LiCd (P6_3/mmc, No. 194) was studied in r²SCAN, where its mass density equals 5.11 g/cm3, its formation energy ΔE_cp relative to the most competing phases equals 106 meV per atom, its atomization energy per atom equals 1.48 eV/atom and its DOS at the Fermi level equals 0.46 per eV per atom. Cr2VO7 (P2_1, No. 4) was studied in r2SCAN+U, where its mass density equals 2.96 g/cm3 and its formation energy ΔE_cp relative to the most competing phases equals 49 meV per atom. Within r²SCAN, PbHgF8 (P-1, No. 2) is found to have a mass density of 6.29 g/cm3 and an atomization energy per atom of 2.52 eV/atom. Mn2FeNi (P4/mmm, No. 123) was studied in r²SCAN, where its mass density equals 7.25 g/cm3, its formation energy ΔE_cp relative to the most competing phases equals 85 meV per atom, its atomization energy per atom equals 4.01 eV/atom and its DOS at the Fermi level equals 0.50 per eV per atom.